Simulation summary

Crystal	System	Functional	Remark	Surface density of contacts between the film's Hf and the electrode's Ir [per nm²]	Shortest Hf(film)–Ir(electrode) distance [Å]	Average Hf–Ir contact length (Hf in the film, Ir in the electrode) [Å]
short-circuit capacitor model of (001) HfO2 in the monoclinic P21/c structure, contacted on both sides by IrO2(100) with O termination	8 cation planes thick, clamped to the polar phase's lattice, twofold axis a along the polar phase's long axis, rutile IrO2 strained to fit the film, abrupt single-domain model, at the narrower of its two interfaces	r²SCAN+rVV10	not checked against measurements; the electrode is strained by up to 5.1%; an electrode reconstructed; the film reconstructed here	14.0	2.76	3.29